Simulation summary

Crystal & System & Method & Remark & Result \\
\hline
Si-Ge oxidation in Si(OH)$_3$-GeH$_3$ (cluster model for SiGe) by peroxyethanoic acid with added HF, aqueous & microsolvated by 3 additional waters, 1 M etchant with its components preassociated, oxidation via a stepwise route & r²SCAN-D4/SMD//B3LYP-D4 & this method missed its lab check & Gibbs energy of the reactant complex relative to the separated reactants (25 °C) 11.8 kJ/mol; Gibbs energy of the first transition state relative to the separated reactants (Si-O forms and H transfer, 25 °C) 60.4 kJ/mol; Gibbs energy of the intermediate relative to the separated reactants (adduct, 25 °C) 47.6 kJ/mol; Gibbs energy of the second transition state relative to the separated reactants (Ge-O forms, Si-Ge breaks and O-O breaks, 25 °C) 44.6 kJ/mol; Gibbs energy of the product complex relative to the separated reactants (25 °C) -466.8 kJ/mol \\
wurtzite GaN co-doped with Zn (12.5% of cation sites) and W (4.17% of cation sites) & cell relaxed to zero stress, single Ga$_{40}$Zn$_6$W$_2$N$_{48}$ SQS, lowest-energy polarization inversion path found with no imposed uniformity, 48 f.u. & HSE06 on r²SCAN+rVV10 geometries & - & calculated band gap (at the transition state) 2.19 eV \\
amorphous phase of In-Ga-Zn-O with 1:1:4 cation stoichiometry & Zn atom (bonded to 4 O; 3.72 Å from the defect) at an O vacancy holding one H (charge -1; as H on metal; the missing O was bonded to 2 Ga and 2 Zn; nearest metals Zn at 1.3 Å, Ga at 1.9 Å, Ga at 2.4 Å, Zn at 2.5 Å and Zn at 2.9 Å) & HSE06 on r²SCAN geometries & such values missed their lab check; a learned potential made the glass; metals trap two of the electrons, and in HSE06 such forms are almost never as stable as charge +1 & quadrupole coupling C_Q of ⁶⁷Zn 23.4 MHz \\
clean Ir(111) & ordered monolayer of the phosphonic acid C11H25O3P (R-PO(OH)2 → RPO3H* + ½ H2, R = undecyl), areal density 4.49 nm⁻², 2-molecule supercell & optB88-vdW on rev-vdW-DF2 geometries & this kind of calculation missed its lab check; such changes were mostly too negative; noisy by about 0.05 eV & change in work function on coating -2.08 eV \\
8-formula-unit perovskite CaTiO$_3$ cell containing 1 In in place of Ti and 1 H on interstitial sites & minimum-energy configuration among those sampled, fully optimized, P1 symmetry, a ≤ b ≤ c in pseudocubic notation & PBEsol & the same calculation in r2SCAN+rVV10 missed its lab check; the cell is polar, so this may be a frozen ferroelectric's response & soft-mode frequency along a 119 cm-1; soft-mode frequency along b 73 cm-1; soft-mode frequency along c 147 cm-1; soft-mode share of the ionic permittivity along a 0.16; soft-mode share of the ionic permittivity along b 0.73; soft-mode share of the ionic permittivity along c 0.07 \\
second TS in the aqueous Si-O bond-breaking reaction between HF and the SiF$_3$-OSiH$_3$ cluster model of SiO$_2$ & 1 further explicit water, etchant at 1 mol/L, associative path; at this point: H transfer & B3LYP-D4/C-PCM & - & Si-O distance (bond to the leaving group) 1.706 Å; magnitude of the imaginary frequency 263 cm-1 \\
bare Ru(0001) & band of the skeletal bend at N bonded to two C and two Ru (mixed with the rock of CH3 bonded to N; symmetric Ru-N stretch of N bonded to two C and two Ru; the highest in wavenumber of 3 such; one mode per cell) at the reacting site before the step NMe2* → MeN=CH2* + H* (earlier: NMe2 is adsorbed alone), 1.0 nm² cell & rev-vdW-DF2 & such values missed their lab check in r2SCAN+rVV10 & harmonic wavenumber 503 cm-1 \\
a free-standing (-201) film of 6 cation layers cut from θ (C2/m) Al2O3 & indexed on a 11.8 × 2.9 × 5.6 Å cell, 2×1 cell, with 4 H2O taken up on each face per 41 Å² cell & one-shot HSE06 on r²SCAN+rVV10 orbitals and geometries & not checked against measurements; some molecules are loosely bound and turn easily; sensitive to the arrangement of H; the k-mesh can miss a band edge & electron affinity (from the bulk band edge, mean of both faces) 1.23 eV \\
rearranged form of bare monoclinic HfO2(001), then modified (O replaced by 2 F: 11.4 per nm²) & recoil ejection of HfF from the surface, kick along the outward normal to the group HfF as a whole with ligands that it shared with its neighbours, which has 3 Hf-O, 3 Hf-F and 1 F-Hf bonds to the surface and whose Hf lies 1.41 Å below the highest atom, 1.06 nm² cell at 0 K, one trajectory after a recoil of 22.13 eV, the departing fragment being the kicked atoms with any ligands that hung on them, less any that have broken away & r²SCAN molecular dynamics & may be off, as the trajectory didn't conserve energy well & kinetic energy of the departing fragment along the normal (at 12.87 fs) 19.25 eV; kinetic energy of the departing fragment along the normal (at 23.47 fs) 15.69 eV; kinetic energy of the departing fragment along the normal (at 37.64 fs) 12.16 eV; kinetic energy of the departing fragment along the normal (at 53.61 fs) 8.75 eV; kinetic energy of the departing fragment along the normal (at 71.78 fs) 6.05 eV; kinetic energy of the departing fragment along the normal (at 92.08 fs) 4.97 eV \\
amorphous Ga-Zn-O with Ga:Zn = 1:1 & Zn atom (bonded to 4 O; 3.58 Å from the defect) at interstitial H (charge -1; as a hydroxyl; nearest metals Zn at 2.4 Å, Zn at 2.5 Å, Ga at 2.6 Å, Ga at 2.7 Å and Zn at 2.7 Å) & r²SCAN & not checked against measurements; a learned potential made the glass; metals trap two of the electrons; includes a lasting rearrangement of the glass; without the cell's charged background, about 0.2 eV higher per unit of positive charge; with the core hole its sign may differ & initial-state Zn 1s binding-energy shift (relative to its element's mean in the defect-free film) 0.20 eV; initial-state Zn 1s binding-energy shift (relative to the same atom without the defect) 0.01 eV \\
Al(C$_2$H$_5$)$_3$* → Al(C$_2$H$_5$)$_2$* + C$_2$H$_5$* step on Al-terminated RuAl(100) already holding 1.9 PF$_3$* per nm² & periodic surface cell of 1.07 square nanometres & harmonic transition-state theory on r²SCAN+rVV10//rev-vdW-DF2 & the same calculation in rev-vdW-DF2 missed its lab check on clean surfaces' barriers; no saddle, and the path may rise further; may be too fast, as any rise to the separated fragments isn't counted & log10 of the reaction probability per collision from the gas (300 °C, if the layer doesn't block it) 0.0 \\
Pt(111)/wz-Al$_{0.67}$Sc$_{0.33}$N(0001)/Pt(111) heterostructure under short-circuit conditions & 8 cation planes thick, ordered alloy with zigzag chains of the rarer cation, fcc Pt strained to fit the film, abrupt single-domain model, polarized from bottom to top, with one N vacancy in the layer of cation plane 7 from the bottom, one per 55 Å², neutral cell, planes counted from the interface that the polarization points away from & r²SCAN+rVV10 & not checked against measurements & mean cation Bader charge in cation plane 7 1.99 e; mean cation Bader charge in cation plane 8 2.18 e \\
bare cubic TaN(100), distorted & N atom (bonded to C and N, and to Ta of the surface) of intact adsorbed benzotriazole, coverage 0.65 per nm² & r²SCAN ΔSCF on r²SCAN+rVV10 geometries & not checked against measurements; the thin slab distorts; the surface is metastable, as it has a lower form; the slab is probably too thin, so it may be 0.4 eV off & core-level N 1s binding-energy shift (relative to N bonded to N and C in gaseous benzotriazole, after adding the adsorbate-free surface's work function) -3.11 eV; initial-state part of the N 1s shift (relative to N bonded to N and C in gaseous benzotriazole, after adding the adsorbate-free surface's work function) -0.13 eV; final-state (screening) part of the N 1s shift (relative to N bonded to N and C in gaseous benzotriazole, after adding the adsorbate-free surface's work function) -2.98 eV \\
Mg_Ga-H complex near the a-HfO$_2$/a-InGaZnO$_4$ interface & a-InGaZnO$_4$ side of interface 1, d = 3.1 Å & HSE06 & one site in one model & net spin moment (charge state +1) 1 μB; largest Hirshfeld spin of one atom, on O (charge state +1) 0.64 μB \\
amorphous In-Ga-O with In:Ga = 1:2 & Ga atom (bonded to 4 O; 3.23 Å from the defect) at interstitial H (charge -1; as H on metal; nearest metals Ga at 1.6 Å, Ga at 2.2 Å, Ga at 2.6 Å, In at 2.8 Å and Ga at 3.1 Å) & r²SCAN & not checked against measurements; a learned potential made the glass; usually not the lowest form at this charge; without the cell's charged background, about 0.2 eV higher per unit of positive charge; with the core hole its sign may differ & initial-state Ga 1s binding-energy shift (relative to its element's mean in the defect-free film) -0.04 eV; initial-state Ga 1s binding-energy shift (relative to the same atom without the defect) 0.17 eV \\
silicon monovacancy near the interface of SiO$_2$ with the (111) face of silicon & site with 4 bonded Si neighbours, 8.0 Å into Si from interface 1 & HSE06 & one site in one model; a metastable level; a nearby site is lower; a lower state of another sort isn't counted; this method missed its lab check & vertical level above valence band of Si (charge 0 to -1) 1.01 eV; relaxation energy after the vertical transition (charge 0 to -1) 0.14 eV; vertical level above valence band of Si (charge -1 to 0) 0.60 eV; relaxation energy after the vertical transition (charge -1 to 0) 0.27 eV; mass-weighted displacement ΔQ between the charge states (0/-1) 4.1 amu^½ Å \\
MoBr$_4$(a) → MoBr$_3$(a) + Br(a) on the Mo(110) surface with a preadsorbed hydrogen density of 10.7 atoms/nm² & periodic surface cell of 1.12 square nanometres & harmonic transition-state theory on rev-vdW-DF2 & this method missed its lab check on clean surfaces' barriers; it may split as it lands; may be too fast, as any rise to the separated fragments isn't counted & log10 of the forward rate constant in s⁻¹ (200 °C) 5.5; log10 of the forward rate constant in s⁻¹ (300 °C) 6.7; log10 of the forward rate constant in s⁻¹ (400 °C) 7.5 \\
InAlP$_2$ in space group P-4m2 doped to 1.4×10²¹ cm⁻³ with C on the P sublattice (6.25% of sites) & chemically ordered alloy, periodic neutral impurities, r2SCAN lattice of the undoped host, spin-orbit coupling neglected & HSE06 on r²SCAN geometries & this method missed its lab check & optical effective mass (undoped host with as many holes in rigid bands) 0.667 m_e; unscreened plasma energy (undoped host with as many holes in rigid bands) 1.68 eV \\
the reaction Ti(C6H6)2* → Ti(C6H6)* + C6H6* on N/Ti-terminated TiN(100) & - & harmonic transition-state theory on r²SCAN+rVV10//rev-vdW-DF2 & the same calculation in rev-vdW-DF2 missed its lab check on barriers; the path may rise further; only an estimate, as no saddle converged & log10 of the forward rate constant in s⁻¹ (200 °C) -7.0; log10 of the forward rate constant in s⁻¹ (300 °C) -3.3; log10 of the forward rate constant in s⁻¹ (400 °C) -0.7; log10 of the backward rate constant in s⁻¹ (300 °C, per site at unit coverages) -1.9; log10 of the reaction probability per collision from the gas (300 °C) -10.5 \\
amorphous In-Ga-O with In:Ga = 3:1 & H atom (of a hydroxyl; nearest O at 0.987 and 1.79 Å; its O has In at 2.21 Å (which has 5 O), In at 2.22 Å (4 O)) at interstitial H (charge -1; as a hydroxyl; nearest metals In at 2.5 Å, In at 2.6 Å, In at 2.8 Å, In at 3.0 Å and In at 3.3 Å) & r²SCAN & such values missed their lab check, which had only other elements; a learned potential made the glass; it may ionize in a larger cell; metals trap two of the electrons, and in HSE06 such forms are almost never as stable as charge +1 & quadrupole coupling C_Q of ²H 0.231 MHz; field-gradient asymmetry η 0.06 \\
Ge(100)-2×1 with the dangling bond of every dimer atom saturated by one H & etch step (*Ge)Ge(OH)3 + HF(g) → *GeH + GeF(OH)3(g) (HF breaking the last Ge-Ge back bond; once the site has reacted with 2 H2O), lateral cell size: 1.28 nm² & rev-vdW-DF2//r²SCAN+rVV10 & r2SCAN+rVV10 missed its lab check on barriers & activation barrier (from the adsorbed state) 1.81 eV; transition-state energy (relative to the separated reactants) 1.25 eV \\
glassy In$_2$O$_3$ & In atom (bonded to 6 O at 2.01 to 2.48 Å), quenched structure 7, no defects & r²SCAN & such values missed their lab check, which had only other elements; a learned potential made the glass & quadrupole coupling C_Q of ¹¹⁵In -191 MHz; field-gradient asymmetry η 0.56 \\
Nb$_2$O$_5$ with an amorphous structure & reaction Nb-O + CH3OH → Nb-OCH3 + H-O of one molecule with one Nb-O bond, local geometry of one site selected for a low transition state: Nb–O 2.05 Å, Nb–O–Nb 135°, 6 O nearest neighbours at the attacked Nb, 2 Nb at the leaving O & PBE0-D3(BJ) on r²SCAN+rVV10 geometries & not checked against measurements; a learned potential made the glass; the search is unsure in glasses with a metal & energy of the molecule beside the bond before it reacts (relative to the free gas and the empty glass) -0.81 eV \\
aqueous cleavage of the Si-C bond of SiF3-CH2SiH3 (a cluster model of SiC or SiCO) by HF with H3O⁺ & 3 extra explicit H2O, [preassociated etchant] = 1 M, associative mechanism & ωB97M-V/SMD//B3LYP-D4 & this method missed its lab check; the change with temperature is unreliable & Gibbs energy barrier at 80 °C (largest rise from the reactants or any minimum reached first) 160.4 kJ/mol; log10 of the Eyring rate per bond in s⁻¹ (80 °C, 1 mol/L of preassociated etchant) -10.9 \\